Simulation summary

atomic O adsorbed on Mo(110) precovered with 2.3 (EtCp) per nm², 1.75 nm² cell | rev-vdW-DF2 | q_Bader(ads) -1.10 e | Δφ on adsorption 0.05 eV | top harmonic vibrational frequency of the adsorbed species 509 cm⁻¹
bare monoclinic HfO2(-111), surface O atom (bonded to 2 Hf, and to Ti of the adsorbate; 0.1 Å above the adsorbate-free surface's top heavy atom) beside the adsorbed product of the step Ti(OiPr)4 → Ti(OiPr)3* + OiPr*, coverage 0.76 per nm² | r2SCAN on r2SCAN+rVV10 geometries (remark: the product may have lower forms) | ground-state QTAIM charge of O -1.21 e | final-state partial charge on O from Bader analysis, including the charge of the core hole -0.77 e
bare Ni(111), ordered monolayer of the alkyne C10H18 (R-C≡CH → RCC* + ½ H2, R = octyl), 4.81 molecules per nm², 1 per cell | rev-vdW-DF2 (remark: this kind of calculation missed its lab check; such changes were mostly too negative) | work function shift ΔΦ on coating -1.51 eV
rock salt GaN with P on 2.08% of the anion sites, fully relaxed Ga48PN47 supercell | r2SCAN meta-GGA (remark: not checked against measurements) | a-axis lattice parameter 4.242 Å
amorphous indium zinc oxide with an atomic In:Zn ratio of 2:1, In atom (bonded to 5 O; 3.73 Å from the defect) at an O vacancy holding one H (charge -1; as H on metal; the missing O was bonded to 3 In; nearest metals In at 1.8 Å, In at 2.1 Å, In at 2.7 Å, In at 3.5 Å and In at 3.6 Å) | r2SCAN meta-GGA (remark: such values missed their lab check, which had only other elements; a learned potential made the glass; it may ionize in a larger cell; metals trap two of the electrons, and in HSE06 such forms are almost never as stable as charge +1) | ¹¹⁵In quadrupole coupling C_Q (eQV_zz/h) -193 MHz | quadrupolar asymmetry parameter η_Q 0.80
regular O atom near the interface of SiO2 on Si0.5Ge0.5(001) strained to Si, 0.1 Å into the Si0.5Ge0.5 from interface 2, total charge +1, reaction: H in a bond of the channel → H on the interface's O | HSE06 hybrid DFT (remark: one path at one site in one model; more than one step, with one saddle converged; not checked against measurements) | forward energy barrier 1.57 eV | barrier height for the reverse reaction 1.61 eV
dissociation of adsorbed SiClF3 into adsorbed SiF3 and Cl on the Si/Ti-terminated Ti5Si3(0001) surface | harmonic transition-state theory on r2SCAN+rVV10//rev-vdW-DF2 (remark: the same calculation in rev-vdW-DF2 missed its lab check on barriers; run without spin, with rev-vdW-DF2's change with spin added; the program warned about an electronic state) | log10(k_f/s⁻¹) at 200 °C 6.9 | log10(k_f/s⁻¹) at 300 °C 8.0 | log10(k_f/s⁻¹) at 400 °C 8.8 | log10 k_b (s⁻¹ per site, unit coverages) at 300 °C -8.4 | log10 γ at 300 °C, γ = reaction probability per gas-surface collision 0.0
bare (111)-oriented aluminum surface, ordered monolayer of the phosphonic acid C2H7O3P (R-PO(OH)2 → RPO3H* + ½ H2, R = ethyl), molecules packed at 3.63 per nm², 1 to a cell | r2SCAN+rVV10 on rev-vdW-DF2 geometries (remark: not checked against measurements; a thicker slab binds a little more weakly) | ΔE_rxn per molecule (vs uncoated surface + gas, negative if favourable) -2.66 eV
Si0.5Ge0.5(100) (2×1) reconstruction with one Cl on each atom of the dimers, etch step (*Ge)(*Si)GeCl2 + Cl(g) → (*Si)GeCl3 + *Ge• (Cl• breaking the Ge-Ge back bond; once the site has reacted with 1 Cl2), at a site where one Ge atom starts bonded to Cl at 2.18, Cl at 2.27, Si at 2.44, Ge at 2.53 Å, 1.22 nm² cell | HSE06-D3(BJ)//r2SCAN+rVV10 with a CCSD(T) cluster correction (remark: not checked against measurements; includes the strain of a crowded layer; one random arrangement of the alloy; without the halogen atom's spin-orbit coupling) | reactant adsorption energy before reaction (negative means binding) -0.13 eV | reaction energy with the separated reactants as the zero of energy -1.89 eV
Si(OSiH3)2(SiH3)-H + HF2⁻ + NH4⁺ (aq), Si-H bond cleavage (Si native oxide cluster model), associative mechanism, 3 additional explicit waters, preformed etchant complex at 1 mol/L | ωB97M-V/C-PCM//B3LYP-D4 (remark: this method missed its lab check; the change with temperature is unreliable) | log10 of the reaction rate per bond in 1/s from the Eyring equation at 80 °C with the preassociated etchant complex at 1 M 1.1
reaction Co(iPr-amd)2(g) + 12 HCOOH(g) → Co(s) + 4 HCN(g) + 24 CO(g) + 27 H2(g), iPr-amd: N,N'-diisopropylacetamidinate | ωB97M-V with measured sublimation enthalpies (remark: this method missed its lab check) | 298 K reaction enthalpy 28.12 eV
YAG (YAG) in #230, copper substitutional on aluminum, substitutional site 16a, coordination number 6 with O ligands, mean bond length at the site 1.92 Å | r2SCAN meta-GGA (remark: the spin is unsure) | number of unpaired spins in charge state +2 0.0 | number of unpaired spins in charge state +1 1 | number of unpaired spins in charge state 0 2 | number of unpaired spins in charge state -1 1 | number of unpaired spins in charge state -2 0.0 | Cu site-projected magnetic moment inside the PAW augmentation sphere, defect charge +1 0.50 μ_B